## reaction SiClF3* → SiF3* + Cl* on NiSi(111)
non-spin-polarized r²SCAN+rVV10//rev-vdW-DF2 results
remark: the same calculation in rev-vdW-DF2 missed its lab check; these minima needn't be the lowest
forward barrier from the local minimum just before the transition state: 0.472 eV
reverse barrier from the local minimum just after the transition state: 1.415 eV

## reaction SiHCl3* → SiHCl2* + Cl* on tetragonal WSi2(112)
non-spin-polarized r²SCAN+rVV10//rev-vdW-DF2 in VASP results
remark: the same calculation in rev-vdW-DF2 missed its lab check; these minima needn't be the lowest
forward barrier from the local minimum just before the transition state: 0.613 eV
reverse barrier from the local minimum just after the transition state: 2.091 eV

## the reaction acac* + N2H4* → Hacac* + NH2NH* on Ru(0001), Hacac: acetylacetone (enol), acac: acetylacetonate
non-spin-polarized r²SCAN+rVV10//rev-vdW-DF2 in VASP results
remark: the same calculation in rev-vdW-DF2 missed its lab check; these minima needn't be the lowest
forward barrier from the local minimum just before the transition state: 0.452 eV
reverse barrier from the local minimum just after the transition state: 0.041 eV

## the reaction MoO(NH)Cl2* → MoOCl2* + NH* on β-Mo2N(001)
non-spin-polarized r²SCAN+rVV10//rev-vdW-DF2 in VASP results
remark: the same calculation in rev-vdW-DF2 missed its lab check; these minima needn't be the lowest
forward barrier from the local minimum just before the transition state: 1.475 eV
reverse barrier from the local minimum just after the transition state: 0.946 eV